Simulation summary

Compound & Symmetry & Case & Theory & Remark & Result \\
\hline
hydroxylated (001)-oriented monoclinic HfO2 surface with 7.6 × 10¹⁴ bridging OH/cm² & - & band of the bend of OH bonded to two Hf (the highest in wavenumber of 4 such; one mode per cell) at the reacting site after the step O-H* + MoO2Cl2 → O-MoO2Cl* + HCl, 1.1 nm² cell & DFT-PBEsol & such values missed their lab check in r2SCAN+rVV10; the product may have lower forms & harmonic vibrational frequency 1242 cm^-1 \\
bare Au(111) surface & - & Cl atom (in Cl4Mo; bonded to Mo; Cl-Mo 2.25 Å) of the adsorbed product of the step MoCl5 → MoCl4* + Cl*, coverage 0.86 per nm² & r²SCAN+rVV10 & the real surface's full reconstruction is left out; the product may have lower forms & vertical distance above the highest heavy atom of the adsorbate-free surface 3.9 Å \\
Cu & Fm-3m & ordered alloy with Os on 1 of 16 Cu sites, neutral Cu15Os cell of symmetry Im-3m, in tension along [110], other stresses relaxed & DFT-r2SCAN & run without spin, though a magnetic state lies lower at the highest stress & volumetric strain at a tensile strain of 10% 1.0 % \\
BaTiO3-based perovskite alloy with 2 Sr on the Ba sublattice and 2 Hf on the Ti sublattice per 8 formula units & - & one quasi-random cell, stress-free & DFT (LDA) & not checked against measurements & formation energy relative to 0.75 perovskite BaTiO3 + 0.25 perovskite SrHfO3 30.8 meV per formula unit \\
reaction of H3O⁺(aq) with the ZrO2 model cluster Zr(OH)3-OZr(OH)3 that hydrolyzes the Zr–O bond & - & 2 further explicit waters, etchant at 1 mol/L, hydrolysis & ωB97M-V/C-PCM//B3LYP-D4 & this method missed its lab check; includes the metal's uptake of water; the metal may hold too few waters; forms with a further bridge, which can be much lower, were left out & G_rel of the reactant complex (RC) at 25 °C, with the infinitely separated reactants set to zero -132.7 kJ mol⁻¹; ΔG‡ (Zr–O cleavage, 25 °C, vs. separated reactants) -72.8 kJ mol⁻¹; relative free energy of the product complex (PC) at 25 °C, with the sum of the isolated reactants set to zero -79.5 kJ mol⁻¹ \\
gaseous SbOBr2 & - & name: dibromooxoantimony & G0W0@ωB97X-D3(BJ)//ωB97X-D3(BJ) & not checked against measurements & binding energy of occupied level 7 counted down from the HOMO, degenerate levels counted once 12.1 eV; binding energy of occupied level 8 counted down from the HOMO, degenerate levels counted once 12.3 eV; binding energy of occupied level 9 counted down from the HOMO, degenerate levels counted once 12.4 eV; binding energy of occupied level 10 counted down from the HOMO, degenerate levels counted once 13.3 eV; binding energy of occupied level 11 counted down from the HOMO, degenerate levels counted once 13.5 eV; binding energy of occupied level 12 counted down from the HOMO, degenerate levels counted once 13.8 eV \\
pristine Ag(100) & - & recoil ejection of Ag from the surface, kick along the outward normal to the Ag atom, which has 8 Ag-Ag bonds to the surface and is outermost, 1.33 nm² cell at 0 K, one trajectory after a recoil of 3.781 eV & r²SCAN molecular dynamics & - & height gained by the silver atom after 22.18 fs 0.57 Å; height gained by the silver atom after 40.82 fs 1.01 Å; height gained by the silver atom after 65.33 fs 1.55 Å; height gained by the silver atom after 93.27 fs 2.08 Å; height gained by the silver atom after 120.41 fs 2.52 Å; height gained by the silver atom after 156.38 fs 3.01 Å \\
CH3OH(ads) → CH2OH(ads) + H(ads) on Me-amd-precovered (2.4 nm⁻²) Ru(10-15) & - & 1.69 nm² cell, Me-amd: N,N'-dimethylacetamidinate & r²SCAN+rVV10//rev-vdW-DF2 & not checked against measurements & ΔE_r (each adsorbed species calculated separately) -0.29 eV \\
α-cristobalite SiO2(101) with 4.9 single silanols per nm² & - & surface O atom (bonded to Si, and to Sb of the adsorbate; 0.4 Å below the adsorbate-free surface's top heavy atom) beside the adsorbed product of the step O-H* + Sb(NMe2)3 → O-Sb(NMe2)2* + HNMe2, coverage 0.61 per nm² & HSE06 ΔSCF on r²SCAN+rVV10 geometries & its lab check passed, but had no case like this; the product may have lower forms; less sure, as electrons probably drifted into a level that the hole pulls down & O 1s binding energy (referenced to the vacuum level of the adsorbate-free surface, calibrated to one measured line) 536.85 eV; binding energy offset of the oxygen 1s photoemission peak from the substrate's own peak -1.10 eV \\
bare monoclinic ZrO2(-111) & - & C atom (bonded to 3 H and N; one of 4 alike) of intact adsorbed Hf(NEtMe)4, coverage 0.75 per nm² & HSE06 ΔSCF on r²SCAN+rVV10 geometries & not checked against measurements & carbon 1s core-electron binding-energy shift relative to C bonded to 3 H and N in gaseous Hf(NEtMe)4, averaged over 4 such atoms -0.82 eV \\
A-type La2O3 & - & H_i–O_i, charge +1, at a 6-fold site of O, C1 symmetry & RPBE at r²SCAN's lattice & - & H–O bond length at the defect 0.980 Å; H...O separation between the hydrogen of the defect and the closest acceptor it points towards 2.039 Å; O–O bond length at the defect 1.472 Å \\
aqueous-phase complex formation equilibrium [Ti(H2O)6]³⁺ + C2H3O2⁻ ⇄ [Ti(C2H3O2)(H2O)5]²⁺ + H2O & - & ligand, in any protonation state: acetate & r²SCAN-D4/SMD//B3LYP-D4 with no outer waters & the same calculation in ωB97M-V/SMD missed its lab check; the method's mean absolute error on like measurements is 10.1 log units & log K for binding at 25 °C 16.2 \\
the reaction Rh(EtCp)(cod)* → Rh(EtCp)* + cod* on Rh(111) precovered with 5.7 CO per nm² & - & 1.57 nm² cell, cod: 1,5-cyclooctadiene & RPBE//rev-vdW-DF2 & the barrier may be too high, as the path starts above the reactants' lowest state; any barrier to entering the layer is left out; DFT didn't follow the whole path & apparent activation energy relative to the gas-phase reactant 2.47 eV \\
β-Si3N4(0001) functionalized with NH2 at 6.0/nm² and NH at 6.0/nm² & - & band of the antisymmetric N-H stretch of weakly hydrogen-bonded NH2 bonded to Si (7 modes per cell) at the reacting site before the step N-H* + HfI4 → N-HfI3* + HI, 1.5 nm² cell & r²SCAN+rVV10 & - & avg. bond length (stretching bonds) 1.011 Å; Cartesian force constant of the bonded pair projected onto the bond axis 41.8 eV/Å²; H···N H-bond distance 2.24 Å \\
SiH2I2(ads) → SiH2I(ads) + I(ads) on Si-terminated NiSi2(111), PF3-precovered at 1.7 nm⁻² & - & 1.15 nm² cell & RPBE//rev-vdW-DF2 & not checked against measurements; an adsorbed state may be short-lived & ΔE_r (each adsorbed species calculated separately) -1.22 eV \\
free-standing 1T-SnS2 monolayer with Ni at the S site & - & - & r²SCAN+rVV10 & the same atoms are lower as another defect; not checked against measurements & neutral defect formation energy, μ_Ni from fcc Ni, μ_S from α-S 2.85 eV \\
lone Nb ad-atom on W(100) & - & - & transition-state theory on PBEsol with r²SCAN+rVV10's prefactor & the same calculation in r2SCAN+rVV10 missed its lab check on barriers; the prefactor is assumed, and may be tenfold off & adatom-surface atom exchange rate per path at 25 °C 4.8e-22 s⁻¹; adatom-surface atom exchange rate per path at 100 °C 3.1e-15 s⁻¹; adatom-surface atom exchange rate per path at 250 °C 1.8e-07 s⁻¹; adatom-surface atom exchange rate per path at 400 °C 0.0037 s⁻¹ \\
bare RuAl(110) & - & ordered monolayer of the alkyne C6H10 (R-C≡CH → RCC* + ½ H2, R = butyl), 3.19 molecules per nm², 2 per cell & rev-vdW-DF2 & this kind of calculation missed its lab check; r2SCAN+rVV10's magnetism here may be an artefact; such tilts were far too large & mean polar angle of the tail axes w.r.t. the surface normal 77 degrees \\
hydroxylated wurtzite ZnO(10-10) bearing terminal OH, bridging OH and H2O at 3.0, 3.0 and 3.0 per nm² respectively & - & C atom (in C4H12NSi; bonded to 2 H, N and C; one of 2 alike) of the adsorbed product of the step O-H* + SiH2(NEt2)2 → O-SiH2(NEt2)* + HNEt2, coverage 0.75 per nm² & HSE06 ΔSCF on r²SCAN+rVV10 geometries & its lab check passed, but had no case like this; the product may have lower forms & C 1s binding energy (referenced to the vacuum level of the adsorbate-free surface, calibrated to one measured line) 290.18 eV \\
TiB2 & #191 & Cr_Ti & optB86b-vdW on r²SCAN geometries & not checked against measurements; may not be converged with the cell's size & heat of solution of chromium (references: bulk Cr and bulk Ti) 2.59 eV \\
amorphous 5:1:6 indium-gallium-zinc oxide & - & Zn atom (bonded to 4 O; 3.77 Å from the defect) at an O vacancy (charge 0; the missing O was bonded to 2 In and 1 Ga; nearest metals In at 1.6 Å, Ga at 1.7 Å, In at 2.4 Å, Zn at 3.3 Å and In at 3.6 Å) & HSE06 on r²SCAN geometries & such values missed their lab check; a learned potential made the glass; it may ionize in a larger cell & C_Q(⁶⁷Zn) -23.2 MHz \\
surface decomposition of CHCHCHCHC* to CCHCHCHC* + H* on the Si termination of Mo5Si3(110) & - & - & rev-vdW-DF2 & not checked against measurements & ΔE_r (each adsorbed species calculated separately) -0.33 eV \\
amorphous In-Ga-O with In:Ga = 1:2 & - & O atom (bonded to 2 In and 2 Ga at 1.94 to 2.23 Å), defect-free, quenched sample 4 & HSE06 on r²SCAN geometries & such values missed their lab check; a learned potential made the glass & ¹⁷O QCC (C_Q) -2.96 MHz \\
wurtzite GaN & P63mc & Sc on Ga's site next to interstitial Be, in its lowest form at each charge & DD-r²SCAN & not checked against measurements & lowest principal value of the defect elastic dipole, q = +2, Fermi energy at the valence-band maximum (expansion positive) 13.0 eV; middle eigenvalue of the elastic dipole tensor, charge state +2, E_F at the valence band maximum (positive for lattice expansion) 16.0 eV; most positive principal value of the elastic dipole tensor for charge state +2, Fermi level pinned at the VBM (positive for an expansive defect) 19.3 eV \\
amorphous 2:1:3 indium-gallium-zinc oxide & - & In atom (neighbours O at 2.07, 2.12, 2.12 and 2.19 Å; H at 1.77 Å; nearest metal Zn at 2.86 Å; 1.77 Å from the defect) at interstitial H (charge -1; as H on metal; nearest metals In at 1.8 Å, Zn at 2.4 Å, Zn at 2.5 Å, In at 2.8 Å and Zn at 3.0 Å) & r²SCAN ΔSCF & not checked against measurements; a learned potential made the glass; usually not the lowest form at this charge; without the cell's charged background, about 0.2 eV higher per unit of positive charge & In 3d XPS binding energy shift vs. the mean over In atoms in the defect-free film -0.31 eV \\
Si & #227 & Si-site Bi at a perfect (undissociated) screw dislocation, Burgers vector 1/2⟨110⟩, line along ⟨110⟩, core structure: glide set, reconstructed with a double period, one defect per 15.4 Å of line & DFT-r2SCAN & - & distance between Bi and its closest neighboring atom at the core, charge +1 2.63 Å; Löwdin charge on Bi at the dislocation core in charge state +1 0.27 e; separation between the most favourable binding site and the centre of the dislocation core in charge state +1 2.8 Å; excess Voronoi volume of its most stable site in the clean dislocation core, for charge state +1 4.8 % \\
an O vacancy with added S near the interface of amorphous HfO2 on amorphous InGaZn4O7 & - & 0.6 Å into the amorphous InGaZn4O7 from interface 1 & DFT-HSE06 & one site in one model; the passivant doesn't stay bonded at the defect & total spin moment in charge state +6 0.00 Bohr magnetons; nearest-neighbor distance of the S atom, to O, charge state +6 1.533 Å; IAO-based partial atomic charge on S at total charge +6 1.63 e \\
wurtzite AlN & #186 & V_Al–V_N, net spin 1 μB at charge -1 and 0 μB at charge -2 & HISS & a lower electronic state was found; such values missed their lab check & emission bandwidth at 0 K for electron capture by a center of charge -1 0.60 eV; emission linewidth at 0 K for hole capture by the -2 charge state 0.57 eV \\
initially bare InP(110), after adsorbing 2.7 Cl per nm² & - & 1.47 nm² cell & r²SCAN+rVV10 & a rebuilt layer, which a real surface needn't reach; from a provisional projection & mean ICOHP per Cl–In bond, added Cl with 2 In neighbours -3.51 eV; mean ICOBI per Cl–In bond, added Cl with 2 In neighbours 0.51 \\
gaseous CoCp(CO)(py) & - & name: carbonyl(cyclopentadienyl)(pyridine)cobalt & B2GP-PLYP-D3(BJ)//ωB97X-D3(BJ) & not checked against measurements; spin-contaminated & VDE of the anion 0.57 eV \\
amorphous 3:1:1 indium-gallium-zinc oxide & - & O atom (bonded to 3 In and 1 Zn at 1.95 to 2.32 Å), defect-free, quenched sample 5 & HSE06 on r²SCAN geometries & such values missed their lab check; a learned potential made the glass & ¹⁷O QCC (C_Q) 2.83 MHz \\
reconstructed F-terminated amorphous Al2O3 & - & one impact of a neutral 25 eV Ar atom, incident along the normal, on a line that passes 0.41 Å from Al 1.6 Å below the top and 1.94 Å from O 0.8 Å below the top, slab at 0 K, depths below the host's highest atom, negative above it & r²SCAN molecular dynamics & one trajectory, not a mean; a learned potential made the glass & projectile d_NN (t = 55.7 fs) 2.65 Å; projectile d_NN (t = 80.2 fs) 2.87 Å; projectile d_NN (t = 103.1 fs) 2.96 Å; projectile d_NN (t = 126.6 fs) 3.21 Å; projectile d_NN (t = 174.5 fs) 3.50 Å; projectile d_NN (t = 198.5 fs) 3.71 Å \\